First-principles data

TiMoSi (#129) by HSE06 hybrid DFT (remark: doubtful: the cell is unstable against strain in DFT) => single-crystal elastic constant C11 203.8 GPa, single-crystal elastic constant C12 256.6 GPa, single-crystal elastic constant C13 101.0 GPa, single-crystal elastic constant C33 403.3 GPa, single-crystal elastic constant C44 63.03 GPa
Sr2HgP2 (#139) by DFT (PBEsol) => single-crystal elastic constant C11 75.39 GPa, single-crystal elastic constant C12 28.38 GPa, single-crystal elastic constant C13 6.81 GPa, single-crystal elastic constant C33 96.81 GPa, single-crystal elastic constant C44 -1.23 GPa
ordered In0.5Al0.5Au (#123) by MACE-MPA-0 (machine-learned potential) (remark: doubtful: it relaxed to a cell whose proportions differ from the given one's by over 8%) => single-crystal elastic constant C11 92.74 GPa, single-crystal elastic constant C12 80.55 GPa, single-crystal elastic constant C13 83.45 GPa, single-crystal elastic constant C33 98.49 GPa, single-crystal elastic constant C44 0.05 GPa
TiCu2Pt2 (#139) by HSE06 hybrid DFT (remark: doubtful: the cell is unstable against strain in DFT) => single-crystal elastic constant C11 160.7 GPa, single-crystal elastic constant C12 202.5 GPa, single-crystal elastic constant C13 146.1 GPa, single-crystal elastic constant C33 366.8 GPa, single-crystal elastic constant C44 92.00 GPa
CuRh4Ti5 (P4/mmm) by PET-OMat-S (machine-learned potential) (remark: doubtful: the cell is unstable against strain in DFT) => single-crystal elastic constant C11 140.3 GPa, single-crystal elastic constant C12 215.9 GPa, single-crystal elastic constant C13 152.0 GPa, single-crystal elastic constant C33 189.1 GPa, single-crystal elastic constant C44 52.42 GPa
KBaSb (#129) by DFT (PBEsol) (remark: doubtful: the cell is unstable against strain in DFT) => single-crystal elastic constant C11 20.41 GPa, single-crystal elastic constant C12 1.23 GPa, single-crystal elastic constant C13 11.31 GPa, single-crystal elastic constant C33 26.41 GPa, single-crystal elastic constant C44 -5.23 GPa
SrAgZn2Si2 (#164) by DFT (PBEsol) (remark: doubtful: the cell is unstable against strain in DFT) => single-crystal elastic constant C11 139.9 GPa, single-crystal elastic constant C12 73.27 GPa, single-crystal elastic constant C13 39.27 GPa, single-crystal elastic constant C33 78.78 GPa, single-crystal elastic constant C44 2.34 GPa
CeAu2Al (Fm-3m) by DFT (PBEsol) (remark: doubtful: the cell is unstable against strain in DFT) => single-crystal elastic constant C11 138.7 GPa, single-crystal elastic constant C12 94.73 GPa, single-crystal elastic constant C44 -17.95 GPa
Mo2AlRh (#139) by DFT (PBEsol) (remark: doubtful: the cell is unstable against strain in DFT) => single-crystal elastic constant C11 271.6 GPa, single-crystal elastic constant C12 315.1 GPa, single-crystal elastic constant C13 149.2 GPa, single-crystal elastic constant C33 376.6 GPa, single-crystal elastic constant C44 120.2 GPa
ScSbO4 (#88) by DFT (PBEsol) (remark: doubtful: the cell is unstable against strain in DFT) => single-crystal elastic constant C11 310.4 GPa, single-crystal elastic constant C12 169.7 GPa, single-crystal elastic constant C13 75.30 GPa, single-crystal elastic constant C33 245.2 GPa, single-crystal elastic constant C44 2.53 GPa
Hf3InN (#221) by HSE06 hybrid DFT => single-crystal elastic constant C11 112.8 GPa, single-crystal elastic constant C12 175.0 GPa, single-crystal elastic constant C44 16.86 GPa
Ca3Ta2O8 (#166) by DFT (PBEsol) (remark: doubtful: the cell is unstable against strain in DFT) => single-crystal elastic constant C11 111.3 GPa, single-crystal elastic constant C12 64.23 GPa, single-crystal elastic constant C13 83.79 GPa, single-crystal elastic constant C33 257.3 GPa, single-crystal elastic constant C44 -96.58 GPa
RbMgAsBr6 (P312) by PET-OMat-S (machine-learned potential) => single-crystal elastic constant C11 28.57 GPa, single-crystal elastic constant C12 11.86 GPa, single-crystal elastic constant C13 9.88 GPa, single-crystal elastic constant C33 4.48 GPa, single-crystal elastic constant C44 4.67 GPa, Γ-point frequency of the computational cell's topmost phonon branch 252.8 cm⁻¹